DFT results

ωB97X-D3(BJ) predicts that gaseous NiCl2(NHMe2)⁻ (doublet, anion of: dichloro(dimethylamine)nickel) has a shortest center-to-ligand Ni-Cl distance of 2.234 Å, a maximum Ni–Cl distance (central atom to ligand) of 2.252 Å, a Ni–N distance of 2.101 Å, a bond angle ∠(Cl–Ni–Cl) of 163 deg, a θ_min(Cl–Ni–N) of 95 deg and a widest angle at nickel between Ni–Cl and Ni–N bonds of 102 deg.